Simulation summary

| Formula | Symmetry | Case | Method | Remark | Substitution energy [eV] |
|---|---|---|---|---|---|
| 1T-SiTe₂ | P3̄m1, no. 164 | Ag-on-Si substitution (Ag_Si), 1 out of 9 | SevenNet-l3i5 (machine-learned potential) | doubtful: it includes the strain energy of another functional's geometry | 0.1 |
| CuAsSe | Pnma | Si substituting for As, 1 in 8 | LDA | doubtful: it includes the strain energy of another functional's geometry | -0.2 |